[PBEsol] BeLiAgGeS4 (I-4): formation energy = -0.68 eV/atom